Computed values

With r2SCAN+U, we obtain for MoNi₃O₆ in P2₁/c, No. 14 a density of 5.83 g/cm³ and an energy above competing phases of 36 meV/atom.